Computed values

According to SOGGA, BaMoWO6 (P312) (remark: doubtful: the cell and its end members may not have kept one structure) has an enthalpy of mixing ΔH_mix from the P-31m end members BaW2O6 and BaMo2O6 of -35.42 meV per atom.